DFT results

## orthorhombic ordered Mg0.5Zn0.5S (Pna21)
DFT-r2SCAN results
strongest Raman line: 116 cm-1
strongest Raman line percent of area: 19
strongest Raman line efficiency: 8.3 ×10⁻⁹ per cm per sr
total Raman efficiency: 44 ×10⁻⁹ per cm per sr
mean electronic permittivity: 4.49

## Si (I-43m)
DFT-r2SCAN results
strongest Raman line: 465 cm-1
strongest Raman line percent of area: 21
strongest Raman line efficiency: 520 ×10⁻⁹ per cm per sr
total Raman efficiency: 2400 ×10⁻⁹ per cm per sr
mean electronic permittivity: 10.86
lab value: Si (diamond, Fd-3m): electronic permittivity = 11.7 (300 K)

## cubic ordered Mg0.75Hg0.25S (P-43m)
DFT-r2SCAN results
strongest Raman line: 56 cm-1
strongest Raman line percent of area: 65
strongest Raman line efficiency: 1100 ×10⁻⁹ per cm per sr
total Raman efficiency: 1600 ×10⁻⁹ per cm per sr
mean electronic permittivity: 4.62

## monoclinic ZrHfSeS5 (Pm)
r2SCAN+rVV10 and r2SCAN results
strongest Raman line: 415 cm-1
strongest Raman line percent of area: 51
strongest Raman line efficiency: 13000 ×10⁻⁹ per cm per sr
total Raman efficiency: 25000 ×10⁻⁹ per cm per sr
mean electronic permittivity: 7.37

## monoclinic C8H16Au2N8Zn (C2/m)
r2SCAN+rVV10 and r2SCAN results
strongest Raman line: 2212 cm-1
strongest Raman line percent of area: 24
strongest Raman line efficiency: 270 ×10⁻⁹ per cm per sr
total Raman efficiency: 1100 ×10⁻⁹ per cm per sr
mean electronic permittivity: 3.28

## tetragonal Ho4Na5Si4O16F (I-4)
DFT-r2SCAN results
strongest Raman line: 861 cm-1
strongest Raman line percent of area: 28
strongest Raman line efficiency: 29 ×10⁻⁹ per cm per sr
total Raman efficiency: 100 ×10⁻⁹ per cm per sr
mean electronic permittivity: 2.96

## chalcopyrite-type LiPN2
DFT-r2SCAN results
strongest Raman line: 600 cm-1
strongest Raman line percent of area: 83
strongest Raman line efficiency: 200 ×10⁻⁹ per cm per sr
total Raman efficiency: 240 ×10⁻⁹ per cm per sr
mean electronic permittivity: 3.99

## rhombohedral RbIO3 (rubidium iodate) (R3m)
DFT-r2SCAN results
strongest Raman line: 754 cm-1
strongest Raman line percent of area: 47
strongest Raman line efficiency: 1100 ×10⁻⁹ per cm per sr
total Raman efficiency: 2400 ×10⁻⁹ per cm per sr
mean electronic permittivity: 3.31

## monoclinic Mo2NaK3O8 (C2/c)
DFT-r2SCAN results
strongest Raman line: 917 cm-1
strongest Raman line percent of area: 33
strongest Raman line efficiency: 120 ×10⁻⁹ per cm per sr
total Raman efficiency: 360 ×10⁻⁹ per cm per sr
mean electronic permittivity: 2.66

## Pb2(SeO4)F2 (C2/c)
DFT-r2SCAN results
strongest Raman line: 839 cm-1
strongest Raman line percent of area: 25
strongest Raman line efficiency: 230 ×10⁻⁹ per cm per sr
total Raman efficiency: 910 ×10⁻⁹ per cm per sr
mean electronic permittivity: 3.76

## tetragonal In2BiS4 (P4/nnc)
r2SCAN+rVV10 and r2SCAN results
strongest Raman line: 319 cm-1
strongest Raman line percent of area: 27
strongest Raman line efficiency: 1700 ×10⁻⁹ per cm per sr
total Raman efficiency: 6200 ×10⁻⁹ per cm per sr
mean electronic permittivity: 6.52

## orthorhombic BeCdSe2 (Pna21)
DFT-r2SCAN results
strongest Raman line: 172 cm-1
strongest Raman line percent of area: 24
strongest Raman line efficiency: 310 ×10⁻⁹ per cm per sr
total Raman efficiency: 1300 ×10⁻⁹ per cm per sr
mean electronic permittivity: 6.08

## orthorhombic Mg2Ba2B2TeO10 (Cmce)
DFT-r2SCAN results
strongest Raman line: 672 cm-1
strongest Raman line percent of area: 55
strongest Raman line efficiency: 170 ×10⁻⁹ per cm per sr
total Raman efficiency: 300 ×10⁻⁹ per cm per sr
mean electronic permittivity: 3.24

## Ba4Ti3O10 (Fmm2)
DFT-r2SCAN results
strongest Raman line: 293 cm-1
strongest Raman line percent of area: 20
strongest Raman line efficiency: 830 ×10⁻⁹ per cm per sr
total Raman efficiency: 4100 ×10⁻⁹ per cm per sr
mean electronic permittivity: 4.99

## monoclinic MgNa4Ge2Se6 (C2)
DFT-r2SCAN results
strongest Raman line: 193 cm-1
strongest Raman line percent of area: 40
strongest Raman line efficiency: 1400 ×10⁻⁹ per cm per sr
total Raman efficiency: 3600 ×10⁻⁹ per cm per sr
mean electronic permittivity: 5.09

## triclinic GaPSeS3 (P1)
DFT-r2SCAN results
strongest Raman line: 225 cm-1
strongest Raman line percent of area: 28
strongest Raman line efficiency: 1000 ×10⁻⁹ per cm per sr
total Raman efficiency: 3600 ×10⁻⁹ per cm per sr
mean electronic permittivity: 5.47

## rhombohedral ErAl3(BO3)4 (erbium aluminium borate) (R32)
DFT-r2SCAN results
strongest Raman line: 1023 cm-1
strongest Raman line percent of area: 29
strongest Raman line efficiency: 11 ×10⁻⁹ per cm per sr
total Raman efficiency: 38 ×10⁻⁹ per cm per sr
mean electronic permittivity: 3.07

## cubic BiNiLa (F-43m)
DFT-r2SCAN results
strongest Raman line: 108 cm-1
strongest Raman line percent of area: 99
strongest Raman line efficiency: 46000 ×10⁻⁹ per cm per sr
total Raman efficiency: 47000 ×10⁻⁹ per cm per sr
mean electronic permittivity: 20.72

## PdPS (Pbcn)
r2SCAN+rVV10 and r2SCAN results
strongest Raman line: 104 cm-1
strongest Raman line percent of area: 23
strongest Raman line efficiency: 5900 ×10⁻⁹ per cm per sr
total Raman efficiency: 26000 ×10⁻⁹ per cm per sr
mean electronic permittivity: 12.12

## cubic AlIrHfMg (F-43m)
DFT-r2SCAN results
strongest Raman line: 232 cm-1
strongest Raman line percent of area: 48
strongest Raman line efficiency: 3300 ×10⁻⁹ per cm per sr
total Raman efficiency: 6900 ×10⁻⁹ per cm per sr
mean electronic permittivity: 16.41

## monoclinic Be2MgSe3 (Cc)
DFT-r2SCAN results
strongest Raman line: 181 cm-1
strongest Raman line percent of area: 25
strongest Raman line efficiency: 70 ×10⁻⁹ per cm per sr
total Raman efficiency: 280 ×10⁻⁹ per cm per sr
mean electronic permittivity: 5.15

## WOF4 (I4)
r2SCAN+rVV10 and r2SCAN results
strongest Raman line: 895 cm-1
strongest Raman line percent of area: 50
strongest Raman line efficiency: 230 ×10⁻⁹ per cm per sr
total Raman efficiency: 470 ×10⁻⁹ per cm per sr
mean electronic permittivity: 2.67

## orthorhombic Cu3PS4 (copper(I) tetrathiophosphate) (Pmn21)
DFT-r2SCAN results
strongest Raman line: 370 cm-1
strongest Raman line percent of area: 48
strongest Raman line efficiency: 14000 ×10⁻⁹ per cm per sr
total Raman efficiency: 29000 ×10⁻⁹ per cm per sr
mean electronic permittivity: 8.65

## rhombohedral boron nitride
r2SCAN+rVV10 and r2SCAN results
strongest Raman line: 1372 cm-1
strongest Raman line percent of area: 98
strongest Raman line efficiency: 240 ×10⁻⁹ per cm per sr
total Raman efficiency: 250 ×10⁻⁹ per cm per sr
mean electronic permittivity: 3.89
lab value: BN (phase not stated): electronic permittivity = 4.5